First-principles data

Substitutional Sb on the Se site (Sb_Se) (site 1 of 3) in MoTiSSe3 (P3m1) (1 in 12) was studied in DFT-LDA (remark: doubtful: it includes the strain energy of another functional's geometry), where its substitution energy equals 1.55 eV. Within PET-MAD-S 1.6+D3(BJ) (machine-learned potential), S substituting for P in Ga4As3P (P-43m) (1 in 4) is found to have a substitution energy of -0.18 eV. Substitutional Nb on the W site (Nb_W) in MoWGe2Si2 (P4mm) (1 in 4) was studied in MACE-MPA-0 (machine-learned potential), where its substitution energy equals -0.76 eV. Within MACE-MPA-0 (machine-learned potential), substitutional Ge on the Al site (Ge_Al) in AlMg (R-3m) (1 in 16) is found to have a substitution energy of -0.15 eV. Within r²SCAN, substitutional Sb on the Pb site (Sb_Pb) in PbSnS2 (P4/mmm) (1 in 8) (remark: doubtful) is found to have a substitution energy of 1.72 eV. Substitutional Zn on the Ga site (Zn_Ga) in GaAl3N4 (Pm-3m) (1 in 4) was studied in PET-OMat-S+D3(BJ) (machine-learned potential), where its substitution energy equals 1.49 eV. Substitutional Sb on the Se site (Sb_Se) (site 2 of 6) in ZnCd4MgSe6 (Pm) (1 in 12) was studied in MACE-MPA-0 (machine-learned potential), where its substitution energy equals 1.82 eV. W substituting for Nb in VNbS4 (P-6m2) (1 in 4) was studied in r²SCAN (remark: doubtful: it includes the strain energy of another functional's geometry), where its substitution energy equals 0.75 eV. Substitutional Bi on the Mo site (Bi_Mo) in 2H-molybdenum ditelluride (1 in 8) was studied in rVV10, where its substitution energy equals 2.88 eV. Within GGA-PBE, substitutional Ba on the Pb site (Ba_Pb) in Ti2PbCaO6 (P4mm) (1 in 4) is found to have a substitution energy of -3.87 eV. Within r²SCAN, Pb substituting for Al in AlGaO3 (P-1) (1 in 6) (remark: doubtful: it includes the strain energy of another functional's geometry) is found to have a substitution energy of 7.74 eV. Substitutional In on the Hg site (In_Hg) (site 2 of 3) in ZnHgS2 (P3m1) (1 in 9) was studied in GGA-PBE (remark: doubtful), where its substitution energy equals -0.45 eV. Within MACE-MPA-0+D3(BJ) (machine-learned potential), Nb substituting for Si in ZnAl2SiO6 (P-3m1) (1 in 4) is found to have a substitution energy of 0.12 eV. Substitutional Zn on the Na site (Zn_Na) in NaLaO2 (sodium lanthanum oxide) (R-3m) (1 in 7) was studied in PET-OMat-S+D3(BJ) (machine-learned potential), where its substitution energy equals 2.76 eV. Substitutional P on the C site (P_C) in Nb2TaCN2 (C2) (under +2.4% of biaxial strain in the (100) plane (on the ordered crystal's own axes), 1 in 4) was studied in DFT-LDA, where its substitution energy equals 0.24 eV. Within PET-OMat-S (machine-learned potential), Fe substituting for Al in ScAlN2 (Cm) (under +1.5% of biaxial strain in the (10-10) plane ({211} on the underlying cubic axes), 1 in 9) is found to have a substitution energy of 3.37 eV. Substitutional As on the Se site (As_Se) (next to 3 Sn) in a sheet of Sn2TiSe6 (1 in 18) was studied in GGA-PBE, where its substitution energy equals 1.32 eV. N substituting for O (site 3 of 4) in LiTi2O4 (Imm2) (1 in 20) was studied in r²SCAN, where its substitution energy equals 2.63 eV. Within DFT-LDA, substitutional Se on the I site (Se_I) in α-titanium nitride iodide (1 in 8) (remark: doubtful: it includes the strain energy of another functional's geometry) is found to have a substitution energy of 1.41 eV. Li substituting for Cu in CuS (P42/mmc) (1 in 16) was studied in SevenNet-0 (machine-learned potential), where its substitution energy equals -1.32 eV. Substitutional Hg on the Ga site (Hg_Ga) in InGaZnO4 (IGZO) (R3m) (1 in 4) was studied in GGA-PBE (remark: doubtful: it includes the strain energy of another functional's geometry), where its substitution energy equals 4.91 eV. Within GGA-PBEsol, Sb substituting for Si in 3C-SiC (F-43m) (1 in 27) (remark: doubtful) is found to have a substitution energy of 3.77 eV. Substitutional F on the C site (F_C) in TaHfC2 (R-3m) (1 in 14) was studied in GGA-PBE, where its substitution energy equals -1.51 eV. Within PET-OMat-S (machine-learned potential), substitutional vanadium on the Mo site in Al6MoTi (C2/m) (1 in 6) is found to have a substitution energy of 0.09 eV.